Computed values

We ran ωB97M-V//ωB97X-D3(BJ) on electron-induced dipolar dissociation (DD) of an isolated SbCl molecule into Sb⁺ and Cl⁻ (remark: not checked against measurements; an atom's spin-orbit lowering may be too small) and found that its thermochemical threshold energy at 0 K is 8.15 eV.
We ran PBEsol on HSE06 geometries on Re substituting for Ga in monoclinic IGZO (P2/m, #10) (Ga and Zn ordered in rows, charge +3, spin 1/2, about Cs symmetry, nucleus: Ga with 4 O at 1.84 to 1.93 Å, 3.29 Å from the atom with the most spin) and found that its quadrupole coupling eQVzz/h of ⁶⁹Ga is 15.4 MHz and its net spin on the atom (in its Voronoi cell) is 0.014 electrons.
We ran B2GP-PLYP-D3(BJ)//ωB97X-D3(BJ) on gaseous SeHI (name: hydridoiodoselenium) (remark: not checked against measurements; probably a little low, as the bonds to iodine come out too short) and found that its vertical electron affinity is 0.77 eV and its anion vertical detachment energy is 2.68 eV.
We ran r2SCAN meta-GGA on hexagonal tantalum nitride (P-6m2, #187) (WC-type crystal, [0001] tensile test, cell otherwise free to relax) (remark: past the first instability in r2SCAN) and found that its transverse strain (perpendicular to the load and to [2-1-10], at 32.5% tensile strain) is -1.8 %, its transverse strain (perpendicular to the load and to [2-1-10], at 35% tensile strain) is -1.8 % and its transverse strain (perpendicular to the load and to [2-1-10], at 37.5% tensile strain) is -2.0 %.
When the reaction MoHCp(CO)3* + O* → MoH(cyclo[CCHCHCHCH])(CO)3* + OH* on Mo(110) is calculated with rev-vdW-DF2 (remark: a much lower path may exist), the C-H distance in the transition state (breaking bond) is 1.48 Å, the H-O distance in the transition state (forming bond) is 1.28 Å, the magnitude of the transition state's imaginary frequency (rigid slab) is 1484 cm-1, the net Bader charge on the adsorbate in the transition state is -3.05 e and the zero-point correction to the forward barrier is -0.18 eV.
When a pair made of Si substituting for Hf and a N interstitial defect in monoclinic hafnium oxide (ground-state configuration in each charge state) is calculated with HSE06 hybrid DFT (remark: not checked against measurements), the lowest principal value of the elastic dipole (positive if it expands the crystal) (charge -1, Fermi level at the valence band top) is 0.9 eV, the middle principal value of the elastic dipole (positive if it expands the crystal) (charge -1, Fermi level at the valence band top) is 10.1 eV and the highest principal value of the elastic dipole (positive if it expands the crystal) (charge -1, Fermi level at the valence band top) is 21.1 eV.
When a C atom (bonded to 2 F and C, and to Ti of the surface; one of 2 alike) of intact adsorbed hexafluorobutadiene on TiN(100) (clean surface) (0.86 nm⁻² coverage) is calculated with r²SCAN+rVV10 (remark: partly dissociated, with a bond stretched by over 18%; at best metastable, as a reacted form is lower), the shortest bond length C-F is 1.37 Å, the longest bond length C-F is 1.56 Å, the bond length C-C is 1.48 Å, the bond length C-Ti (to the surface) is 2.26 Å and the height above the adsorbate-free surface's top heavy atom is 2.1 Å.
When Si2H6 adsorbed on the (0001) face of ruthenium with an existing adlayer of 1.9 acac/nm² (1.59 nm² cell, acac: acetylacetonate) is calculated with rev-vdW-DF2 (remark: an adsorbate has partly split; it may split as it lands), the shortest bond from adsorbate Si to surface Ru is 2.34 Å, the shortest bond from adsorbate H to surface Ru is 1.68 Å, the longest Si-H bond length within the adsorbate is 1.86 Å and the Si-Si bond length within the adsorbate is 2.89 Å.
We ran HSE06 ΔSCF on r²SCAN+rVV10 geometries on CH3–Si(111) with 100% coverage of the atop sites and found that its core-level Si 2p3/2 binding energy (interior line, about 5 Å deep, from the vacuum level, calibrated to one measured line) is 103.15 eV.
We ran DFT (PBEsol) on the band of the rock of CH3 bonded to C (mixed with the wag of CH2 bonded to C and Si; one mode per cell) at the reacting site after the step O-H* + Si(nPr)(OMe)3 → O-Si(nPr)(OMe)2* + MeOH on hydroxylated α-cristobalite SiO2(101) (single silanols, 4.9 OH/nm²) (computational cell 1.6 nm² in area) (remark: not checked against measurements; the product may have lower forms; rough, from few k-points) and found that its infrared intensity (per cell, summed over both in-plane directions) is 3.5 km/mol.
When the conversion of adsorbed CH3CH(CH3)NCHCNC(CH2)CH2 and adsorbed oxygen into adsorbed CH3CH(CH2)NCHCNC(CH2)CH2 and adsorbed OH on Ni(111) is calculated with optB88-vdW//rev-vdW-DF2 (remark: not checked against measurements), the reaction energy (each species adsorbed separately) is 0.45 eV.
When a single Cl-for-Ti substitution 0.2 Å under the mixed Si–Ti termination of Ti5Si3(0001) (relaxed Cl position: off-site) is calculated with RPBE on rescaled rev-vdW-DF2 geometries (remark: the same calculation in rev-vdW-DF2 missed its lab check on pure metals), the substitution energy (Cl taken from gaseous HCl minus ½ H2, Ti returned to solid Ti) is -0.21 eV.
When zinc-blende GaAs (F-43m) is calculated with PBEsol (partly with r²SCAN force constants) + Boltzmann transport (3- and 4-phonon and isotope scattering) (remark: only informally compared with measurements), the lattice thermal conductivity at 300 K (free paths limited by boundaries to 20 nm) is 6.13 W/(m K), the lattice thermal conductivity at 300 K (free paths limited by boundaries to 100 nm) is 13.6 W/(m K) and the lattice thermal conductivity at 300 K (free paths limited by boundaries to 1000 nm) is 25.9 W/(m K).
We ran r²SCAN-D4//ωB97X-D3(BJ) on the gas-phase dissociative ionization e⁻ + Me2C=CH2 → CH3C(CH)CH3⁺ (rearranged) + H + 2 e⁻ (parent molecule: isobutene) and found that its thermochemical threshold energy at 0 K is 11.65 eV.
When an O atom (neighbours Ga at 1.87 Å (which has 4 O), Ga at 2.03 Å (6 O), Zn at 2.11 Å (4 O), In at 2.28 Å (4 O); 4.24 Å from the defect) at an O vacancy holding one H (charge 0; as H on metal; the missing O was bonded to 1 In and 2 Ga; nearest metals Ga at 1.9 Å, In at 2.6 Å, Ga at 2.7 Å, In at 3.0 Å and In at 3.6 Å) in a-InGaZnO (In:Ga:Zn = 1:2:1) is calculated with r2SCAN meta-GGA (remark: a learned potential made the glass; this form is never the stable one in HSE06), the net s spin on the atom (in its PAW sphere) is 0.007 electrons and the net p spin on the atom (in its PAW sphere) is 0.063 electrons.
When the ionizing electron–Hf(OH) collision yielding OH⁺ + Hf + 2e in the gas phase is calculated with CCSD(T)//ωB97X-D3(BJ) (remark: not checked against measurements; an atom's spin-orbit lowering may be too small), the thermochemical threshold energy at 0 K is 18.66 eV.